First-principles data

[HSE06+D3(BJ)] monoclinic AsS (C2/m), neutral fluorine interstitial defect, 36-site supercell, μ_As at the As-rich limit (remark: doubtful: it includes the strain energy of another functional's geometry): formation energy E_f = -2.14 eV
[DFT (PBEsol)] TbRuGa3 (Pm-3m), neutral O interstitial, 30-atom cell, from the pure elements: formation energy E_f = -2.49 eV
[r2SCAN meta-GGA] CdInGaO4 (Cm), neutral In vacancy (6-fold site), 28-atom cell, from the pure elements: formation energy E_f = 8.37 eV
[BEEF-vdW] rhombohedral Ti₄Pt₄GeSi₃ (R3m), neutral platinum-on-titanium antisite (site 1 of 4), supercell size: 36 atoms, reference: pure elements (remark: doubtful: it includes the strain energy of another functional's geometry): formation energy E_f = 3.71 eV